{"compound": "uranyl molybdate (UMoO6)", "space_group": "P21/c", "method": "r2SCAN", "bulk modulus [GPa]": 18}